First-principles data

formula, symmetry, functional, result
Ac3Fe2Mo2O13, "I4/mmm, #139", r2SCAN+U, largest atomic moment 3.88 μB; magnetisation 0.05 T; lead of parallel spins over the best other order -251 meV per magnetic atom
OsInGa2, "Pmn2_1, #31", r²SCAN, density 9.48 g/cm³; cohesive energy 4.26 eV/atom